MgBeZnSe3 in P3m1 by MACE-MPA-0 (machine-learned potential) → bulk modulus 59 GPa
AgCrSe<sub>4</sub> in P2/m, no. 10 by DFT-PBEsol → bulk modulus 43 GPa
PtLaAs in P-6m2, no. 187 by DFT-PBEsol → bulk modulus 113 GPa
VHf<sub>2</sub>S<sub>3</sub>Te<sub>3</sub> in P3m1, no. 156 by rVV10 → bulk modulus 32 GPa